Computed values

Fe<sub>2</sub>PtNi<sub>9</sub> (No. 123) by EAM (force field) -> lowest optical phonon at the zone centre (negative if imaginary) 91.68 cm⁻¹